First-principles data

| formula | space group | case | method | remark | Voronoi atomic spin population ρ [electrons] |
|---|---|---|---|---|---|
| zinc blende SiC | - | molybdenum-for-silicon substitution (Mo$_{\mathrm{Si}}$), 3C polytype, charge +1, spin 1/2, about D2d symmetry, nucleus: Mo with 4 C at 1.98 Å, part of the defect and with the most spin | r²SCAN on HSE06 geometries | - | 0.768 |
| o-HfO$_{2}$ | Pca2$_{1}$ | complex of a hydrogen interstitial defect and a scandium-for-hafnium substitution (H$_{\mathrm{i}}$–Sc$_{\mathrm{Hf}}$), charge -1, spin 1/2, about C1 symmetry, nucleus: Hf with 7 O at 2.05 to 2.30 Å and 1 H at 2.32 Å, 2.32 Å from the atom with the most spin | PBEsol on HSE06 geometries | this charge is never the stable one; the electron may be partly the host's own | 0.098 |